Relaxed structures from a DFT study of Zn substituting for Rh at the Σ5 (310)[001] symmetric tilt grain boundary in CsCl-type RhAl

They can include metastable forms and reference structures, such as a clean host or a free molecule. Learned potentials proposed many of the starting structures, and made any amorphous part.

A slab (78 Al and 78 Rh atoms), relaxed in r2SCAN with the first 24 atoms held:
156
Lattice="8.9356 0 0 0 9.419 0 0 0 38.47" pbc="T T F"
Al 1.491 3.22 15.878
Al 4.47 3.22 15.878
Al 7.448 3.22 15.878
Rh 0.002 1.298 16.538
Rh 2.98 1.298 16.538
Rh 5.959 1.298 16.538
Al 1.491 6.065 16.52
Al 4.47 6.065 16.52
Al 7.448 6.065 16.52
Rh 0.002 4.334 17.822
Rh 2.98 4.334 17.822
Rh 5.959 4.334 17.822
Al 1.491 8.882 17.813
Al 4.47 8.882 17.813
Al 7.448 8.882 17.813
Rh 0.002 1.294 19.109
Rh 2.98 1.294 19.109
Rh 5.959 1.294 19.109
Al 1.491 6.041 19.126
Al 4.47 6.041 19.126
Al 7.448 6.041 19.126
Al 1.491 3.213 19.758
Al 4.47 3.213 19.758
Al 7.448 3.213 19.758
Al 1.496 3.211 6.533
Al 4.466 3.211 6.532
Al 7.449 3.444 6.479
Rh 7.45 6.119 7.027
Rh 2.981 1.385 7.335
Rh 5.995 1.451 7.326
Rh 8.902 1.451 7.327
Al 7.448 8.805 7.926
Al 1.46 8.922 8.101
Al 4.502 8.921 8.101
Rh 2.981 4.237 8.237
Rh 0.024 4.322 8.245
Rh 5.939 4.32 8.245
Al 1.492 2.357 9.126
Al 4.469 2.357 9.126
Al 7.448 2.402 9.11
Rh 2.98 7.129 9.127
Rh 5.974 7.076 9.102
Rh 8.922 7.077 9.102
Al 1.508 5.242 10.024
Al 4.454 5.242 10.024
Rh 2.98 0.484 10.08
Rh 5.973 0.466 10.059
Rh 8.924 0.466 10.06
Al 7.448 5.217 10.059
Al 1.495 7.991 10.942
Al 4.466 7.991 10.942
Al 7.448 7.978 10.931
Rh 0.011 3.3 11.008
Rh 2.981 3.306 11.021
Rh 5.951 3.299 11.008
Al 1.485 1.401 11.931
Al 4.476 1.401 11.931
Al 7.448 1.409 11.929
Rh 0.009 6.105 11.981
Rh 2.981 6.101 11.989
Rh 5.952 6.105 11.982
Al 1.491 4.198 12.88
Al 4.47 4.198 12.88
Al 7.448 4.199 12.875
Rh 2.98 8.921 12.86
Rh 5.962 8.923 12.856
Rh 8.934 8.923 12.856
Rh 0.001 2.341 13.815
Rh 2.98 2.338 13.817
Rh 5.959 2.34 13.815
Al 7.448 7.049 13.838
Al 1.491 7.053 13.843
Al 4.47 7.054 13.843
Al 1.491 0.437 14.75
Al 4.47 0.437 14.75
Al 7.448 0.438 14.752
Rh 0.002 5.092 14.78
Rh 2.98 5.09 14.784
Rh 5.959 5.092 14.78
Rh 0.001 7.952 15.736
Rh 2.981 7.951 15.74
Rh 5.96 7.952 15.736
Rh 0.001 7.934 19.903
Rh 2.98 7.934 19.903
Rh 5.958 7.935 19.904
Al 1.491 0.421 20.873
Al 4.469 0.422 20.873
Al 7.448 0.421 20.873
Rh 0.001 5.077 20.885
Rh 2.98 5.08 20.887
Rh 5.959 5.079 20.888
Rh 0.001 2.322 21.84
Rh 2.98 2.323 21.838
Rh 5.959 2.323 21.839
Al 1.491 7.028 21.795
Al 4.469 7.028 21.796
Al 7.449 7.028 21.795
Al 1.491 4.175 22.771
Al 4.47 4.175 22.773
Al 7.449 4.175 22.771
Rh 0.002 8.909 22.784
Rh 2.98 8.91 22.781
Rh 5.96 8.91 22.781
Al 1.49 1.391 23.69
Al 4.47 1.391 23.689
Al 7.449 1.391 23.69
Rh 0.002 6.083 23.697
Rh 2.979 6.086 23.701
Rh 5.96 6.086 23.7
Al 1.49 7.976 24.649
Al 4.47 7.978 24.648
Al 7.45 7.976 24.648
Rh 0.002 3.262 24.669
Rh 2.978 3.263 24.663
Rh 5.962 3.263 24.663
Rh 0.002 0.46 25.609
Rh 2.976 0.46 25.593
Rh 5.963 0.46 25.593
Al 1.489 5.151 25.6
Al 4.47 5.153 25.597
Al 7.45 5.151 25.6
Rh 0.002 7.049 26.531
Rh 5.963 7.05 26.52
Rh 2.976 7.05 26.521
Al 1.484 2.33 26.583
Al 4.47 2.336 26.56
Al 7.455 2.33 26.583
Rh 0.002 4.204 27.474
Rh 2.978 4.205 27.453
Rh 5.962 4.205 27.453
Al 1.483 8.971 27.483
Al 4.47 8.974 27.46
Al 7.457 8.971 27.482
Al 1.484 6.106 28.415
Al 4.47 6.09 28.398
Al 7.455 6.106 28.415
Rh 2.987 1.452 28.492
Rh 5.954 1.452 28.492
Rh 0.003 1.451 28.576
Rh 2.987 8.014 29.265
Rh 5.954 8.014 29.264
Rh 0.002 8.068 29.369
Al 1.486 3.341 29.505
Al 4.47 3.323 29.48
Al 7.454 3.341 29.505
Rh 2.986 5.214 30.19
Rh 5.953 5.213 30.19
Rh 0.002 5.266 30.226
Al 1.561 0.399 30.313
Al 4.47 0.417 30.315
Al 7.38 0.399 30.313
Al 4.47 6.946 31.197
Al 1.532 6.98 31.174
Al 7.408 6.98 31.174
Rh 2.993 8.767 31.978
Rh 5.948 8.766 31.977
